Formula; Case; Method; Remark; Formation energy relative to HCl(g), SiH₄(g) and H₂(g) [eV]; ΔΔE_ads vs. clean surface (positive = weaker binding) [eV]
SiCl₃ on O-precovered (7.6 nm⁻²) Ni-terminated δ-Ni₂Si(100), b<a<c; 1.05 nm² surface supercell; RPBE//rev-vdW-DF2; "the same calculation in rev-vdW-DF2 missed its lab check on clean surfaces; the surface itself rearranges; the layer rearranges into a higher form than its reference, and a lower one may exist; the layer has a lower arrangement that the search missed; may include a further rebuilding of the surface"; -2.24; 0.56